Calculated properties

[r²SCAN ΔSCF on r²SCAN+rVV10 geometries] monoclinic ZrO2(-111) hydroxylated to 4.5 bridged OH groups/nm², Zr atom (bonded to 4 N, and to 2 O of the surface) of intact adsorbed Zr(NMe2)4, 0.75 nm⁻² coverage (remark: its lab check passed, but had no case like this; a bond of the surface opens; less sure for a transition metal in a compound): ΔBE(Zr 3d5/2) vs. the substrate peak = -0.54 eV, initial-state term of ΔE_B(Zr 3d5/2) relative to the substrate line = -0.36 eV, ΔBE_final(Zr 3d5/2) vs. substrate peak = -0.18 eV